{"formula": "MgIn2Te4", "sg": "I-4", "case": "gap: HSE06, wavelength: 589, thickness: 500", "xc": "r2SCAN+rVV10 with independent particles and HSE06's gap, at long wavelengths", "long-wave refractive index by independent particles": 2.76, "long-wave birefringence by independent particles": 0.021}
{"formula": "monoclinic Li2HfO3", "sg": "C2/c", "xc": "HSE06", "calculated least direct gap [eV]": 6.11}
{"formula": "monoclinic Sm2MgPtO6", "sg": "P2_1/c", "xc": "PBE", "volume [Å³ per atom]": 12.2}
{"formula": "orthorhombic Co4O(PO4)2Cl", "sg": "Pmn2_1", "xc": "r2SCAN+U", "net moment [μB per atom]": 0.00}
{"formula": "Gd2MgSn2", "sg": "P4/mbm", "case": "element: H", "xc": "r²SCAN", "calculated band gap once filled with H [eV]": 0.00}
{"formula": "rhombohedral Cu5Te3", "sg": "R-3m", "xc": "rev-vdW-DF2", "net moment [μB per atom]": 0.00}
{"formula": "BaCaTc2O6", "sg": "Pmc21", "xc": "r²SCAN", "volume [Å³ per atom]": 12.5}
{"formula": "tetragonal Mn2B", "sg": "I4/mcm", "xc": "PBE", "largest atomic moment [μB]": 0.82, "magnetisation [T]": 0.00, "size of the spin polarisation at Fermi level [%]": 0.0, "lead of parallel spins over the best other order [meV per magnetic atom]": -10}